Simulation summary

monoclinic ordered Si₀.₅Ge₀.₅ (001) surface (C2/c), 11.1 Å slab, dangling bonds saturated with H
functional: HSE06@PBE
IP: 5.2 eV

CdI2-type HfS₂, two-dimensional structure, 2 layers thick
functional: DFT (PBE)
IP: 6.5 eV

tetragonal HfO₂ (100) surface (P4₂/nmc), 9.0 Å thin film
functional: DFT (PBE)
IP: 5.0 eV

scheelite-type MoSrO₄ (001) surface (I4₁/a), 9.1 Å thin film
functional: DFT-LDA
IP: 7.2 eV

trigonal ordered Hf₀.₇₅Ti₀.₂₅S₂ (P3̄m1), two-dimensional structure, number of layers: 1
functional: HSE06 hybrid DFT
IP: 6.8 eV

trigonal PtS₂ (P3̄m1), two-dimensional structure, 2 layers thick
functional: rev-vdW-DF2
IP: 5.6 eV

chalcopyrite ZnSnAs2 (I-42d), (110) surface, 4.1 Å film
functional: HSE06 hybrid DFT
IP: 5.5 eV

BiSbTe₃, two-dimensional structure
functional: SCAN
IP: 5.3 eV